A vanadium-on-Ti substitution in TiTaC2 [R-3m] (1 of 7 replaced) was studied in PBE, where its density of states within about 0.4 eV of the Fermi level equals 0.316 states/eV per atom.
the (110) AlAs surface (t_film = 10.1 Å) was studied in LDA (remark: doubtful: it includes the strain energy of another functional's geometry), where its surface energy equals 0.89 J/m².